Crystal & Symmetry & System & Theory & Remark & Result \\
\hline
monoclinic hafnium oxide & - & In$_\text{Hf}$-H$_\text{i}$ associate, spin state with total moment 0 μB for defect charge 0 and 1 μB for defect charge -1 & DFT-r2SCAN & one charge is never the lowest (negative U); one charge would lose its carrier to a band; such values missed their lab check & energy released on relaxing charge state 0 from the equilibrium geometry of charge state -1 to its own 0.82 eV; S$_{HR}$ in charge state 0, from the geometry of charge state -1 20; energy of the effective phonon mode at charge 0, 1D configuration coordinate for the 0/-1 transition 33 meV; energy of the effective phonon mode at charge -1, 1D configuration coordinate for the 0/-1 transition 23 meV \\
cubic boron arsenide & F$\bar{4}$3m, no. 216 & V$_\text{As}$, spin state with total moment 1 μB for defect charge 0 and 0 μB for defect charge -1 & HISS & the same atoms are lower as another defect; the spin is unsure; may be a broken-symmetry spin state; such values missed their lab check & energy released on relaxing charge state 0 from the equilibrium geometry of charge state -1 to its own 0.07 eV; S$_{HR}$ in charge state 0, from the geometry of charge state -1 2.4; energy of the effective phonon mode at charge 0, 1D configuration coordinate for the 0/-1 transition 30 meV; energy released on relaxing charge state -1 from the equilibrium geometry of charge state 0 to its own 0.08 eV; S$_{HR}$ in charge state -1, from the geometry of charge state 0 2.6; energy of the effective phonon mode at charge -1, 1D configuration coordinate for the 0/-1 transition 31 meV \\